Computed values

N on O's site near the interface of amorphous HfO2 on amorphous In2O3, 5.5 Å into the amorphous In2O3 from interface 1 by TASK (remark: one site in one model; a metastable level in HSE06; the glass itself may hold the carrier; includes a wider rearrangement of the stack; an unsure charge correction; the same calculation in HSE06 missed its lab check) => transition level above valence band of amorphous In2O3 (+7/+6) 1.61 eV